Computed values

- MnNi₄P (Pmn2₁): DFT-r2SCAN energy of formation -0.33 eV/atom